DFT results

* TS of the protolysis TaBr₃Cl₂(g) + HCl(g) → TaBr₂Cl₃(g) + HBr(g), singlet path: ωB97X-D3(BJ) r_H–Br (forming bond) 1.66 Å, Mayer bond order of the forming H-Br bond 0.51
* reactant adduct in the vapor-phase protolysis step W(NH₂)Br₄ + NH₃ → W(NH₂)₂Br₃ + HBr, doublet: ωB97X-D3(BJ) H-Br bond distance (bond that forms during the reaction) 2.73 Å, MBO(H–Br) for the bond formed during the reaction 0.00